DFT results

Calculations on HgPbSeTe (P63mc, no. 186) with GW (G0W0 from PBE) yield a theoretical smallest valence-to-conduction band gap at the same k-point of 0.885 eV. With GGA-PBEsol, we obtain for C3MoNb5P3 (P3m1, no. 156) a mean density of states in a window of roughly ±0.4 eV centred on E_F of 0.529 states/eV per atom. Calculations on ordered Ta0.5Nb0.5P (Pc, no. 7) (-3% (001) biaxial strain) with GGA-PBEsol yield a cell volume per atom of 15.0 Å3/atom. With WC, we obtain for Cu3In (P-3m1, no. 164) (remark: doubtful) a mean density of states in a window of roughly ±0.2 eV centred on E_F of 0.302 states/eV per atom. With MACE-MPA-0 (machine-learned potential), we obtain for AlCd2Ru (Pm, no. 6) (remark: without LO-TO splitting) an ω_max(Γ) of 335 cm-1. With GGA-PBEsol, we obtain for ordered HgS0.5Te0.5 (P3m1, no. 156) a ΔH_f of -0.15 eV atom⁻¹. Calculations on CSeSi2Te5 (P3m1, no. 156) (under an applied pressure of 4 GPa) with rev-vdW-DF2 (remark: doubtful: the cell's symmetry or starting geometry may have kept it from a lower structure) yield a lattice parameter along the a axis of 3.787 Å, a c-axis lattice parameter of 16.07 Å, a density of 6.529 g cm⁻³, an avg. NN distance r_NN of 2.698 Å, a minimum first-shell distance around Te of 2.422 Å and a maximum first-shell Te–neighbour separation r_max of 3.275 Å. Calculations on ordered Sn0.5Ge0.5O2 (I-4, no. 82) (at the lattice parameters of SnSiO4) with HSE06@PBE yield a theoretical energy band gap of 4.40 eV.